According to DFT (r2SCAN), ZrAl3 (zirconium trialuminide) in No. 139 (D0_23, relaxed (001)[110] shear) has an E_strain at shear strain γ = 19.2% of 162.5 meV per atom, an E_strain at shear strain γ = 21% of 187.3 meV per atom and an E_strain at shear strain γ = 24.5% of 232.9 meV per atom.
According to DFT (r2SCAN), MgAl2O4 (magnesium aluminium oxide) in No. 227 (spinel lattice, [11-2] shear in the (111) plane, with all other stresses relaxed) (remark: past the first instability in r2SCAN) has an E_strain at shear strain γ = 35% of 176.2 meV per atom, an E_strain at shear strain γ = 38.5% of 211.3 meV per atom, an E_strain at shear strain γ = 42% of 251.3 meV per atom, an E_strain at shear strain γ = 45.5% of 295.9 meV per atom, an E_strain at shear strain γ = 49% of 346.6 meV per atom and an E_strain at shear strain γ = 50.7% of 373.6 meV per atom.